Calculated properties

[r2SCAN meta-GGA] amorphous multicomponent oxide with In, Ga and Zn cations in a mole ratio of 1:4:1, O atom (bonded to 1 In, 1 Ga and 2 Zn; 3.90 Å from the defect) at interstitial H (charge +1; as a hydroxyl; nearest metals Ga at 2.4 Å, Ga at 2.4 Å, Zn at 2.4 Å, Ga at 2.8 Å and Zn at 3.1 Å) (remark: such values missed their lab check; a learned potential made the glass): C_Q(¹⁷O) = 1.96 MHz, asymmetry parameter of the nuclear quadrupole interaction = 0.65
[r2SCAN meta-GGA] amorphous multicomponent oxide with In, Ga and Zn cations in a mole ratio of 3:2:1, O atom (bonded to 1 In, 2 Ga and 1 Zn at 1.85 to 2.52 Å), no defects, quench #3 (remark: such values missed their lab check; a learned potential made the glass): C_Q(¹⁷O) = 3.76 MHz, asymmetry parameter of the nuclear quadrupole interaction = 0.77